Computed values

Tl2GeO3 (P2_1/c)
functional: HISS
calculated Eg (HISS): 3.67 eV
calculated HISS minimum direct gap minus fundamental gap: 0.23 eV